Simulation summary

compound & space group & system & method & remark & MLIP activation barrier E$_a$ for dissociation of adsorbed N$_2$ at MLIP-optimized geometries [eV] & machine-learned force field (MLFF) energy of side-by-side N$_2$ dissociation products at MLFF-optimized geometries [eV] \\
\hline
MgTi3Co4 & R-3m & (0001) surface & PET-MAD, on structures that it relaxed and DFT didn't & on the Mg side of (0001), next to Co, Mg and Ti & 0.15 & -0.70 \\